Simulation summary

With r²SCAN, we obtain for the fluorine-nitrogen pair (F_O–N_O) in hafnium orthosilicate (HfSiO₄) in No. 141 (remark: F_O–N_O(+5) may not be converged; the host may rearrange around F_O–N_O(+5)) a metastable transition level above valence band (+5/+4) of -0.18 eV.
Calculations on a LaIr₂B₂C(110) slab in No. 139 (half a layer of Ir termination above LaB₂C) with r²SCAN yield a work function of 3.76 eV.